First-principles data

Calculations on CaTiPbO5 [P-1] with MACE-MPA-0+D3(BJ) (machine-learned potential) (remark: doubtful: the cell and its end members may not have kept one structure) yield an energy of mixing from CaTi2O5 and CaPb2O5 in the P-1 structure of 35.15 meV/atom.